Crystal & Functional & Ga-O distance (new bond, first product) [angstrom] & Mayer bond order between the newly bonded Ga and O atoms in the first product & Hirshfeld stockholder charge on the first product's gallium atom [e] & Newly formed H–F bond distance in product 2 [angstrom] & MBO(H–F) for the new bond in the second product \\
\hline
gas-phase reaction Ga(OH)F$_2$ + H$_2$O → Ga(OH)$_2$F + HF & ωB97X-D3(BJ) & 1.76 & 1.20 & 0.73 & 0.93 & 0.97 \\